Calculated properties

monoclinic Mg₂Sr₃BaSb₄ [Cm] by r2SCAN+SOC -> calculated bandgap energy 1.09 eV
orthorhombic AuLaSe₂ [Pnnm] by HSE06 hybrid DFT -> calculated bandgap energy 2.28 eV